Computed values

## adsorbate-free Ge(001)-(2×1) strained biaxially by +1.5% in the surface plane, reaction SiHCl3(g) → SiHCl2* + Cl* (dissociative adsorption; the two halves go to facing atoms of two dimer rows) at whichever two nearby dimer atoms give the lowest path (bare Ge and bare Ge), cell cross-section 2.64 nm² parallel to the surface
transition-state theory on RPBE//r2SCAN+rVV10 results
remark: r2SCAN+rVV10 missed its lab check on barriers
log10(rate/s⁻¹) per free site from the gas at 1 Torr, 300 °C: -4.9
log10(rate/s⁻¹) per free site from the gas at 1 Torr, 400 °C: -4.0
log10(rate/s⁻¹) per free site from the gas at 1 Torr, 500 °C: -3.3

## otherwise H-covered Si(001)-2×1, reaction SiCl4(g) → SiCl3* + Cl* (dissociative adsorption) at neighbouring atoms of two dimers in one row (bare Ge and bare Ge), 2.36 nm² cell
transition-state theory on r2SCAN+rVV10 results
remark: this method missed its lab check on barriers; a barrierless path may exist
log10(rate/s⁻¹) per free site from the gas at 1 Torr, 400 °C: 0.8
log10(rate/s⁻¹) per free site from the gas at 1 Torr, 600 °C: 1.1
log10(rate/s⁻¹) per free site from the gas at 1 Torr, 800 °C: 1.3
log10(rate/s⁻¹) per free site from the gas at 1 Torr, 1000 °C: 1.5
log₁₀ of the first-order rate constant for reaction from the adsorbed state, in s⁻¹, at 400 °C: 9.3
log₁₀ of the first-order rate constant for reaction from the adsorbed state, in s⁻¹, at 600 °C: 10.0

## α-quartz SiO2(0001) with 9.7 geminal silanols per nm², etch step (*O)Si(OH)3 + HF(g) → *OH + SiF(OH)3(g) (HF breaking the last Si-O back bond; once the site has reacted with 1 H2O), 1.44 nm² cell
transition-state theory on HSE06-D3(BJ)//r2SCAN+rVV10 results
remark: r2SCAN+rVV10 missed its lab check on barriers
log10(r/s⁻¹) for barrier crossing per vacant site from the gas at 1 Torr and 25 °C: -14.1
log10(r/s⁻¹) for barrier crossing per vacant site from the gas at 1 Torr and 250 °C: -7.1
log10(r/s⁻¹) for barrier crossing per vacant site from the gas at 1 Torr and 600 °C: -3.4
base-10 logarithm of the first-order rate constant in s⁻¹ for reaction of the adsorbed reactant at 25 °C: -8.4
base-10 logarithm of the first-order rate constant in s⁻¹ for reaction of the adsorbed reactant at 250 °C: 0.2

## (100) silicon with a 2×1 dimer reconstruction and every dimer atom singly Br-terminated, etch step (*Si)2(*SiBr)SiBr + HF(g) → (*Si)2(*SiBr)SiF + HBr(g) (HF replacing Br), computational cell spanning 1.18 nm² in the surface plane
transition-state theory on rev-vdW-DF2//r2SCAN+rVV10 results
remark: r2SCAN+rVV10 missed its lab check on barriers
log10(r/s⁻¹) for barrier crossing per vacant site from the gas at 1 Torr and 25 °C: -9.8
log10(r/s⁻¹) for barrier crossing per vacant site from the gas at 1 Torr and 250 °C: -4.4
log10(r/s⁻¹) for barrier crossing per vacant site from the gas at 1 Torr and 600 °C: -1.3
base-10 logarithm of the first-order rate constant in s⁻¹ for reaction of the adsorbed reactant at 25 °C: -2.5

## H-covered (0001) surface of GaN, reaction GaH(g) + H* → GaH2* (insertion in a surface bond) at a surface Ga atom, 0.75 ML H coverage, 1.05 nm² surface cell
transition-state theory on RPBE//r2SCAN+rVV10 results
remark: not checked against measurements
log10(rate/s⁻¹) per free site from the gas at 1 Torr, 900 °C: 3.8
log10(rate/s⁻¹) per free site from the gas at 1 Torr, 1100 °C: 3.7
log₁₀ of the first-order rate constant for reaction from the adsorbed state, in s⁻¹, at 700 °C: 5.3
log₁₀ of the first-order rate constant for reaction from the adsorbed state, in s⁻¹, at 900 °C: 6.7
log₁₀ of the first-order rate constant for reaction from the adsorbed state, in s⁻¹, at 1100 °C: 7.7

## H-terminated 4H-SiC(000-1), reaction Al(CH3)3(g) + H* → Al(CH3)2* + CH4(g) (exchange with a surface group; the two bonds swap partners) at a surface C atom, calculated in a cell of 0.98 square nanometers
transition-state theory on RPBE//r2SCAN+rVV10 results
remark: not checked against measurements
log10(r/s⁻¹) per free site from the gas at 1 Torr and 1100 °C: -7.9
log10(r/s⁻¹) per free site from the gas at 1 Torr and 1350 °C: -6.7
log10(r/s⁻¹) per free site from the gas at 1 Torr and 1600 °C: -5.7

## β-Si₃N₄(0001) terminated with 6.0 NH₂/nm² and 6.0 NH/nm², etch step (*N)2(*NH)SiF + H2(g) → (*N)2SiHF···*NH2 (H2 adding across the Si-N back bond (to *NH)), simulation cell with a 1.50 nm² cross-section parallel to the surface
transition-state theory on RPBE//r2SCAN+rVV10 results
remark: r2SCAN+rVV10 missed its lab check on barriers
log10(rate/s⁻¹) per free site, from the gas at 1 Torr and 25 °C: -45.5
log10(rate/s⁻¹) per free site, from the gas at 1 Torr and 250 °C: -24.3
log10(rate/s⁻¹) per free site, from the gas at 1 Torr and 600 °C: -13.1

## δ-ZnCl₂ (100) slab, ligand transfer Cl* + HCOOH → HCOO* + HCl, which hands HCOO to a top Zn atom (originally bonded to 4 Cl), simulation cell with a 1.82 nm² cross-section parallel to the surface
transition-state theory on HSE06-D3(BJ)//r2SCAN+rVV10 results
remark: r2SCAN+rVV10 missed its lab check on barriers; a lower path may exist
log10(rate/s⁻¹) per free site, from the gas at 1 Torr and 150 °C: -7.5
log10(rate/s⁻¹) per free site, from the gas at 1 Torr and 250 °C: -5.9
log10(rate/s⁻¹) per free site, from the gas at 1 Torr and 350 °C: -4.7
log10 of the first-order rate constant in s⁻¹ for reaction of the adsorbed reactant at 150 °C: -0.4
log10 of the first-order rate constant in s⁻¹ for reaction of the adsorbed reactant at 250 °C: 2.0
log10 of the first-order rate constant in s⁻¹ for reaction of the adsorbed reactant at 350 °C: 3.7

## fluorinated β-Ga2O3(010), with 11.6 F per nm², ligand transfer F* + CCl4 → Cl* + CFCl3, which hands Cl to a top Ga atom (originally bonded to 3 F and 2 O), 1.37 nm² cell
transition-state theory on RPBE//r2SCAN+rVV10 results
remark: r2SCAN+rVV10 missed its lab check on barriers; the saddle may be that of another motion; the surface is metastable, as it has a lower form
log10(rate/s⁻¹) per free site, from the gas at 1 Torr and 150 °C: -9.2
log10(rate/s⁻¹) per free site, from the gas at 1 Torr and 250 °C: -7.1
log10(rate/s⁻¹) per free site, from the gas at 1 Torr and 350 °C: -5.6